DFT results

According to PET-OMat-S (machine-learned potential), Hg4CdSe2Te3 (space group Imm2) has a volume of 34.3 Å³/atom.
According to DFT (PBEsol), tetragonal ZrAg₂Ga (space group I4/mmm) has a density of states within about 0.2 eV of the Fermi level of 0.487 states/eV per atom, a mean Fermi velocity of 4.633 10⁵ m/s, a shear modulus (Hill average) of 25.32 GPa, a Young's modulus (Hill average) of 70.94 GPa, an elastic constant C11 of 153.8 GPa and an elastic constant C12 of 103.2 GPa.
According to r2SCAN meta-GGA, trigonal Ta₃V₂CN₄ (space group P3m1) has a density of states within about 0.2 eV of the Fermi level of 0.332 states/eV per atom.
According to r2SCAN+SOC, tetragonal Ba₃BN₃ (space group P4/mmm) has an electron effective mass of 0.43 m_e.
At the DFT-LDA level, trigonal V₂SiMoC₄ (space group P3m1) shows a density of states within about 0.2 eV of the Fermi level of 0.534 states/eV per atom.
According to r2SCAN meta-GGA, tetragonal BaSrCu₄O₄ (space group I-4m2) (remark: doubtful: two programs disagree under PBEsol) has a lattice constant c of 9.932 Å.
According to HSE06 hybrid DFT, monoclinic V₅Mo (space group C2/m) (remark: doubtful: it relaxed to a cell whose proportions differ from the given one's by over 8%) has a density of states within about 0.2 eV of the Fermi level of 0.828 states/eV per atom.
According to r2SCAN meta-GGA, monoclinic Al₃GaN₃P (space group Cm) has a mean distance from Ga to its 4 nearest neighbours of 2.044 Å and a mean distance from Al to its 4 nearest neighbours of 2.029 Å.
According to HSE06 hybrid DFT, NdCuP2 (space group I-4m2) has a magnetic moment of 0.74 μB/atom.
According to PET-OMAD-S+D3(BJ) (machine-learned potential), rhombohedral Ga₅Al₂NAs₆ (space group R3m) has a lowest optical phonon at the zone centre (negative if imaginary) of 30.92 cm⁻¹.
According to DFT (PBEsol), monoclinic Mg₄PAsI₂ (space group P2/m) has a density of 3.981 g/cm³, a mean distance to the nearest neighbour of 2.746 Å, a lattice constant a of 6.966 Å, a lattice constant b of 4.024 Å, a lattice constant c of 7.184 Å and a β of the conventional cell of 108.8 °.
According to AM05, tetragonal Al₂SiTe (space group I-42d) has a hole mass (harmonic mean over directions) of 0.246 m_e.
According to r2SCAN meta-GGA, cubic Ti₂MoPd (space group Fm-3m) has a volume of 15.4 Å³/atom.
According to PBEsol+DMFT, cubic Ta₅Mo₃ (space group Im-3m) has a largest lasting moment of a d shell in the paramagnet of 0.092 μB, a largest instantaneous moment of a d shell of 1.738 μB and a mass enhancement of the quasiparticles of 1.047.
According to PET-OMat-S (machine-learned potential), monoclinic LiLu₂RuO₆ (space group P2₁/c) (-0.8% strain applied along the [010] axis) (remark: without LO-TO splitting) has a highest zone-center phonon of 661 cm-1.
At the r2SCAN+rVV10 level, monoclinic SrGe₂BrCl₅ (space group Cm) shows a highest zone-centre vibration of the computed cell of 256.2 cm⁻¹.
At the HSE12s level, Ir2PtCuAl4 (space group C222) shows a calculated band gap of 0.00 eV.
According to r2SCAN meta-GGA, rhombohedral Be₃MgSeTe₃ (space group R3m) has an electron effective mass of 0.40 m_e.
According to r2SCAN meta-GGA, hexagonal Zr₄GaO₂S (space group P-6m2) (with the lattice vectors of Zr₄GaN₂S) has a density of states within about 0.2 eV of the Fermi level of 0.817 states/eV per atom.
According to PET-OMat-S (machine-learned potential), LiAl2 (space group Fm-3m) (remark: without LO-TO splitting) has a highest zone-center phonon of 450 cm-1.
According to HISS, WSi5C6 (space group P3m1) has a volume of 10.6 Å³/atom.
According to WC, orthorhombic Ti₃Ru₄Cu (space group Pmmm) (with the lattice vectors of Ti₃Ru₄Al) has a density of states within about 0.2 eV of the Fermi level of 0.721 states/eV per atom.
At the HSE06 hybrid DFT level, AgSn2Te3 (space group Immm) (+2% uniaxial strain along [010]) shows a calculated band gap of 0.00 eV.
According to HSE06 hybrid DFT, SrRuTeO6 (space group P312) has a volume of 14.1 Å³/atom.